Formula & Space group & System & Functional & Remark & ²⁷Al principal hyperfine constant A$_{ii}$ (smallest in magnitude) [MHz] & Intermediate-magnitude principal value of the ²⁷Al hyperfine tensor [MHz] & Largest-magnitude principal component of A(²⁷Al) [MHz] \\
\hline
wurtzite AlN & - & Pd-on-Al substitution, charge -1, spin 1, about Cs symmetry, nucleus: Al with 4 N at 1.85 to 1.91 Å, 3.09 Å from the atom with the most spin, mean of 2 alike & HSE06 hybrid DFT & the isotropic part lacks core polarization & -2.70 & -3.71 & -4.26 \\
alpha-Al2O3 & R-3c & Ga on Al's site next to a vacancy of O, charge -1, spin 1/2, about C1 symmetry, nucleus: Al with 5 O at 1.79 to 2.09 Å, 2.51 Å from the atom with the most spin & HSE06 hybrid DFT & the isotropic part lacks core polarization & 277 & 277 & 323 \\